Computed values

Crystal  Space group  Theory  Result
MnFeF6  C2/c  r²SCAN+U  density 3.70 g/cm³
monoclinic HfWO4  P21/c  DFT (r2SCAN)  density 10.11 g/cm³; energy above competing phases 37 meV/atom; cohesive energy 7.20 eV/atom; states at Fermi level 0.09 per eV per atom
trigonal KFe3Mo2O11  P321  r²SCAN+U  density 3.76 g/cm³; energy above competing phases 129 meV/atom
Rb3Ba5Ni4Ir4O24  P-6m2  DFT (r2SCAN)  density 7.11 g/cm³; energy above competing phases 25 meV/atom; cohesive energy 4.83 eV/atom; states at Fermi level 0.35 per eV per atom
tetragonal TiGeMoO6  P42nm  r²SCAN+U  density 5.53 g/cm³; energy above competing phases 31 meV/atom
monoclinic Bi3WO7  C2  r²SCAN+U  density 9.38 g/cm³; energy above competing phases 80 meV/atom
trigonal ScB3S6  P31c  r²SCAN+rVV10  density 2.26 g/cm³; energy above competing phases 37 meV/atom; cohesive energy 5.03 eV/atom
HgGeSb2  I-42d  r²SCAN+rVV10  density 6.92 g/cm³; cohesive energy 2.50 eV/atom; states at Fermi level 0.023 per eV per atom
monoclinic V3O4  P2/c  DFT (r2SCAN)  density 5.02 g/cm³; energy above competing phases 45 meV/atom; cohesive energy 6.13 eV/atom
Bi3GaSe6  P3m1  r²SCAN+rVV10  density 7.02 g/cm³; energy above competing phases 49 meV/atom; cohesive energy 3.14 eV/atom
Mg3O2S  Pmm2  r²SCAN+rVV10  density 2.69 g/cm³; energy above competing phases 89 meV/atom; cohesive energy 4.87 eV/atom
trigonal Zn3O2S  P3  r²SCAN+rVV10  density 5.11 g/cm³; energy above competing phases 39 meV/atom; cohesive energy 3.70 eV/atom